First-principles data

Calculations on 3R-MoSe2 (R3m) with HSE06+D3 yield an atomic volume of 20 Å3/atom.
With DFT (PBEsol), we obtain for thortveitite-type In2Si2O7 (-3% (010) biaxial strain) (remark: doubtful) a direction-averaged hole mass mh (harmonic mean) of 2.027 mₑ.
Calculations on Ir4Mn (R-3m) with MACE-MPA-0 (machine-learned potential) (remark: not the ground state) yield a formation enthalpy of 0.0 eV per atom.
With PET-OMat-S (machine-learned potential), we obtain for MnRu5Si4 (P4/mmm) (remark: not the ground state) a compression modulus of 224 GPa.
With HSE06 hybrid DFT, we obtain for CaCdPH (R-3m) a calculated min. direct gap of 2.587 eV and a direction-averaged hole mass mh (harmonic mean) of 0.284 mₑ.
Calculations on TiSSe (I2_12_12_1) (-1% uniaxial strain parallel to [010]) with DFT (PBEsol) yield a total (electronic + ionic) dielectric constant of 13.
Calculations on AuSn4InSb4 (P2) with DFT (PBEsol) yield an atomic volume of 26 Å3/atom.
Calculations on CaMg5ZnCu (C2/m) with DFT (PBEsol) yield a formation enthalpy of -0.1 eV per atom.
Calculations on In6NSb2PAs2 (Cm) (-1.2% (001) biaxial strain) with MACE-MPA-0 (machine-learned potential) yield an atomic volume of 28 Å3/atom.
With r2SCAN meta-GGA, we obtain for Cs2KInCl4 (Cm) a vt (polycrystal) of 1.191 km s⁻¹ and a Debye temperature derived from elastic moduli of 118.3 K.
Calculations on CdSb4Te7 (P-3m1) with HSE06 hybrid DFT yield a calculated min. direct gap of 0.463 eV.
Calculations on ordered SrZr0.5Ti0.5O3 (P2_1/c) with r2SCAN meta-GGA yield a formation enthalpy of -3.6 eV per atom.